First-principles data

crystal, space group, case, method, minimum optical phonon frequency ω_min at the Γ point (imaginary modes negative) [cm-1]
beta-MoB, Cmcm, -0.5% biaxial strain in the (010) plane, PBEsol, 206.2
CClN, Pmmn, -, HSE06+D3, 59.28